crystal	symmetry	case	method	result	observed
CrGe2O6	Cmmm	-	r2SCAN+U	E_form -2.0 eV per atom	-
Cs3LiPb4	#63	-	r²SCAN	atomic volume 48 Å^3/atom	-
Na4NiOF4	#129	-	r²SCAN	total magnetic moment per atom 0.0 Bohr magnetons per atom	-
CdMn3O4	#121	-	r2SCAN+U	computed Eg 0.3 eV	-
Re2BeB2	Cmmm	-	r²SCAN	total magnetic moment per atom 0.0 Bohr magnetons per atom	-
CaB2O4	#60	-	G0W0 with the Bethe-Salpeter equation (from r2SCAN)	lowest direct excitonic transition energy from G₀W₀ and the Bethe–Salpeter equation 7.64 eV; computed exciton binding energy included in the optical gap 1.00 eV	-
HfBeC	#194	-	rev-vdW-DF2	atomic volume 10 Å^3/atom	-
RbCu2Br3	#63	compare: mixture	RPBE against the same mixture	RPBE formation energy with respect to the mixture of competing phases -6 meV atom⁻¹	-
Zn2Si2BN5	#4	-	derived from the RPA on formation and cohesion (on PBEsol's orbitals)	formation energy per nitrogen atom in the random phase approximation -1.65 eV	-
CrCl2	#127	-	r²SCAN	crystal density 2.37 g/cm³; energy relative to competing phases 58 meV atom⁻¹; cohesive energy per atom 3.37 eV per atom	CrCl2 (Pnnm): cohesive energy 3.58 eV per atom (heats of formation); CrCl2 (orthorhombic, Pnnm): density 2.878 g/cm³
Gd2Rh3Ir	R-3m	-	r²SCAN	modulus of elasticity in shear 69 GPa; Young's modulus of elasticity 183 GPa	-
YNi2Br6	#162	-	r2SCAN+rVV10	atomic volume 26 Å^3/atom	-
ThSeS	P21/c	-	r2SCAN+rVV10	atomic volume 28 Å^3/atom	-
Ra5Ag2O9	#139	-	r²SCAN	atomic volume 18 Å^3/atom	-
Ba3FeRhO7	I4mm	-	r²SCAN	atomic volume 14 Å^3/atom	-
TaO2Br	Cmcm	-	r2SCAN+rVV10	modulus of elasticity in shear 43 GPa; Young's modulus of elasticity 105 GPa	-
GdNiPb	Pnma	-	r²SCAN	total magnetic moment per atom 0.0 Bohr magnetons per atom	-
spinel ZnFe2O4	-	-	PBE	highest magnetic moment on any atom 3.62 μB; magnetisation μ0M 0.00 T; energy of the lowest non-ferromagnetic order relative to the ferromagnetic state -145 meV per magnetic atom	ordered moment 4 μB (spinel, for Fe, extrapolated to 0 K); ZnFe2O4 (spinel, Fd-3m): saturation magnetisation 0.276 T (film, nanostructure, sputtered, annealed 300 C in air, nanocrystalline, cation-disordered, field in plane)
KSbS3	#7	-	HSE06	computed Eg 1.9 eV	-
LiZnInP2	#115	-	HSE06	computed Eg 1.7 eV	-
Tl2Hg3Te2Se2	#15	-	r²SCAN	atomic volume 32 Å^3/atom	-
Rb3(OH)3·2H2O	#6	-	r2SCAN+rVV10	energy relative to competing phases 11 meV atom⁻¹	-
Tl6SnI10	#162	-	HSE06	computed Eg 1.0 eV	-
GeSbAsTe	#6	-	vdW-DF3-opt2	E_form 0.0 eV per atom	-
LiScS2	#166	-	r2SCANh	computed minimum direct band gap 3.52 eV; crystal density 2.70 g/cm³; energy relative to competing phases -85 meV atom⁻¹	-
ThCoGa4	#63	-	r²SCAN	total magnetic moment per atom 0.0 Bohr magnetons per atom	-
NiTeSe	#164	-	r²SCAN	crystal density 7.09 g/cm³; energy relative to competing phases 25 meV atom⁻¹; cohesive energy per atom 3.40 eV per atom; density of states at the Fermi level 0.59 per eV per atom	NiTeSe (kitkaite, P-3m1): density 7.19 g/cm³ (from lattice constants, X-ray)
Fe5O4F4	#160	-	r2SCAN+U	energy of the lowest non-ferromagnetic order relative to the ferromagnetic state -110.3 meV per magnetic atom	-
PbNb2S2	#164	-	PBE	atomic volume 22 Å^3/atom	-
TlBiO2Br	P4/mmm	-	r2SCAN+rVV10	crystal density 8.82 g/cm³; cohesive energy per atom 3.57 eV per atom	-
SiCl2F2	#43	-	r2SCAN+rVV10	total magnetic moment per atom 0.0 Bohr magnetons per atom	-
ZrTa3O6	#148	-	r²SCAN	total magnetic moment per atom 0.0 Bohr magnetons per atom	-